Calculations on α-vanadium pentoxide (100) in Pmmn (5.3 Å thin film) with r2SCAN+D3(BJ)-ATM yield an ionization energy of 8.60 eV.
Calculations on Cd5S3SeTe (100) in Imm2 (4.3 Å thin film) with HSE06 yield an ionization energy of 5.74 eV.
With PBEsol, we obtain for HfBaP2 (11-20) in R-3m (3.9 Å thin film) an ionization energy of 3.89 eV.
Calculations on a sheet of Ga2TeS in P-3m1 (1 layer) with LDA (remark: doubtful) yield an ionization energy of 5.03 eV.
Calculations on the (100) surface of GaB2P3 in Imm2 (8.4 Å film) with N12 yield an ionization energy of 5.29 eV.
With r2SCAN, we obtain for a two-dimensional crystal of MoWTe2SSe (remark: doubtful) an ionization energy of 5.24 eV.
With r2SCAN, we obtain for ReZnF6 (11-20) in R-3 (5.2 Å thin film) an ionization energy of 6.29 eV.
With N12-SX, we obtain for λ-manganese dioxide (001) (8.0 Å thin film) (remark: not the ground state) an ionization energy of 7.44 eV.
Calculations on a two-dimensional crystal of SnHf2S5Se with PBEsol yield an ionization energy of 6.22 eV.
Calculations on SnGa2Te (110) in I-42d (13.1 Å thin film) with HISS+SOC yield an ionization energy of 4.85 eV.
With N12, we obtain for Ga4InAs4Sb (100) in Imm2 (8.3 Å thin film) an ionization energy of 4.46 eV.
With r2SCAN, we obtain for MnOF2 (010) in P2_1/c (12.3 Å thin film) an ionization energy of 6.29 eV.
Calculations on a neutral vacant sulfur site (3-fold site) in a sheet of Sb2STe2 (supercell size: 40 atoms) with HSE06 (remark: doubtful: the cells may differ in a second way, such as a distortion that only some of them made, so their differences needn't come from the stated change) yield an ionization energy of 5.59 eV.
Calculations on a two-dimensional crystal of At2Br in C2 (4 monolayers) with HSE06+D3(BJ) yield an ionization energy of 6.54 eV.
With PBEsol, we obtain for Cd2SSe (100) in Pmmn (7.8 Å thin film) an ionization energy of 5.11 eV.
Calculations on a two-dimensional crystal of Sn3S2Se4 in C2/m (1-layer) with rev-vdW-DF2 yield an ionization energy of 6.24 eV.
Calculations on SnGe4S2Se3 (11-20) in R3m (3.9 Å thin film) with r2SCAN yield an ionization energy of 5.12 eV.
Calculations on Cd2MgSTe2 (11-20) in P3m1 (11.0 Å thin film) with HSE06 yield an ionization energy of 6.04 eV.
Calculations on CaSrTe4 (100) in P4/nbm (3.4 Å thin film) with PBEsol yield an ionization energy of 4.73 eV.
Calculations on SnGe4Se4Te (11-20) in R3m (6.0 Å thin film) with HISS yield an ionization energy of 5.39 eV.
With PBEsol, we obtain for the (001) surface of CuSbS2 in C2/c (5.3 Å film) an ionization energy of 4.70 eV. In experiments on CuSbS2 (Pnma), the ionisation energy is 4.98 eV (XPS).
Calculations on a sheet of InGaS2Se in Cmc21 (2 layers) with LDA yield an ionization energy of 6.60 eV.
With rev-vdW-DF2, we obtain for CdCu2SiSe3Te (010) in Cm (8.2 Å thin film) an ionization energy of 5.54 eV.
Calculations on AcCsS2 (11-20) in R-3m (11.1 Å thin film) with PBEsol yield an ionization energy of 3.97 eV.
With HISS+SOC, we obtain for PdPb2Cl6 (001) in P2_1/c (4.0 Å thin film) an ionization energy of 8.14 eV.
With PBEsol+D3, we obtain for Ga2InP2Sb (010) in Cm (8.2 Å thin film) an ionization energy of 5.11 eV.
With MS-B86bl, we obtain for SiSn (001) in P4_322 (H-passivated thin film, t = 5.9 Å) an ionization energy of 5.23 eV.
With PBEsol+D3(BJ), we obtain for the (100) surface of HgSe in Pmn21 (15.8 Å film) an ionization energy of 5.01 eV. As measured, HgSe (F-43m) has an ionisation energy of 5.8 eV (photoelectric threshold).
With vdW-DF-C09, we obtain for the (100) surface of Ca2MoN3 in P-1 (9.8 Å film) an ionization energy of 2.48 eV.
Calculations on Ti substituting for Hf in a sheet of HfS2 (11.1% Ti) with HSE06 yield an ionization energy of 6.99 eV.
Calculations on a two-dimensional crystal of tin diselenide in R-3m (3 monolayers) with HSE06+D3 yield an ionization energy of 6.55 eV.
With PBEsol, we obtain for Ga2S2Te (010) in Cc (13.9 Å thin film) an ionization energy of 5.47 eV.